formula; case; method; remark; result
the reaction AlH(CH3)Cl* → Al(CH3)Cl* + H* on Al/Rh-terminated RhAl(110); -; rev-vdW-DF2; -; "d(Al–H) at the transition state for the bond being cleaved 2.67 Å; magnitude of the imaginary vibrational wavenumber at the saddle point, slab kept rigid 269 1/cm; q_Bader(ads) at the TS 0.20 e; E_ZPE(TS) − E_ZPE(IS) -0.04 eV"
dissociation of AlH(CH3)2* into Al(CH3)2* and H* on the Al-terminated θ-CuAl2(001) surface precovered with 21.9 Cu atoms/nm²; in-plane cell area 1.46 nm²; rev-vdW-DF2; "the layer has a lower arrangement that the search missed; the barrier may be too high, as the path starts above the reactants' lowest state; the surface itself rearranges; counts from the reactant's rearranged layer; the layer is metastable"; "d(Al–H) at the transition state for the bond being cleaved 1.90 Å; magnitude of the imaginary vibrational wavenumber at the saddle point, slab kept rigid 154 1/cm; q_Bader(ads) at the TS 0.25 e; E_ZPE(TS) − E_ZPE(IS) -0.04 eV"
the reaction AlH(Cp)* → Al(Cp)* + H* on Al-terminated γ-TiAl(110); -; rev-vdW-DF2; -; "d(Al–H) at the transition state for the bond being cleaved 2.90 Å; magnitude of the imaginary vibrational wavenumber at the saddle point, slab kept rigid 490 1/cm; q_Bader(ads) at the TS -1.07 e; E_ZPE(TS) − E_ZPE(IS) -0.07 eV"
AlH(CH3)2I* + TiI3* → Al(CH3)2I* + TiHI3* on Al3Ti(110) (Al termination); -; rev-vdW-DF2; "the saddle is only one stage's, and another may be higher; the barrier may be far too high, as the path may not begin at the reactant's lowest pose; DFT didn't follow the whole path"; "d(Al–H) at the transition state for the bond being cleaved 1.72 Å; H···Ti distance in the TS geometry (bond making) 3.75 Å; magnitude of the imaginary vibrational wavenumber at the saddle point, slab kept rigid 21 1/cm; q_Bader(ads) at the TS -1.58 e; E_ZPE(TS) − E_ZPE(IS) 0.02 eV"
elementary step AlH2* + * → AlH* + H* on Al3Ta(110) with Al termination; -; rev-vdW-DF2; the saddle has no imaginary mode on a rigid slab; "d(Al–H) at the transition state for the bond being cleaved 2.34 Å; q_Bader(ads) at the TS -0.60 e; E_ZPE(TS) − E_ZPE(IS) -0.07 eV"
AlH3F(a) + WOF3(a) → WHOF3(a) + AlH2F(a) on a W(110) surface; -; rev-vdW-DF2; "the saddle is only one stage's, and another may be higher; DFT didn't follow the whole path"; "d(Al–H) at the transition state for the bond being cleaved 2.91 Å; H···W distance in the TS geometry (bond making) 1.93 Å; magnitude of the imaginary vibrational wavenumber at the saddle point, slab kept rigid 488 1/cm; q_Bader(ads) at the TS -1.66 e; E_ZPE(TS) − E_ZPE(IS) -0.04 eV"
H transfer to the surface, AlH2(N(CH3)3)* → AlH(N(CH3)3)* + H*, on Ru(0001); -; rev-vdW-DF2; -; "d(Al–H) at the transition state for the bond being cleaved 2.55 Å; magnitude of the imaginary vibrational wavenumber at the saddle point, slab kept rigid 429 1/cm; q_Bader(ads) at the TS 1.16 e; E_ZPE(TS) − E_ZPE(IS) -0.06 eV"
reaction AlH2(iPr-amd)* → AlH(iPr-amd)* + H* on Co(0001); iPr-amd: N,N'-diisopropylacetamidinate; rev-vdW-DF2; -; "d(Al–H) at the transition state for the bond being cleaved 2.17 Å; magnitude of the imaginary vibrational wavenumber at the saddle point, slab kept rigid 389 1/cm; q_Bader(ads) at the TS 0.52 e; E_ZPE(TS) − E_ZPE(IS) -0.05 eV"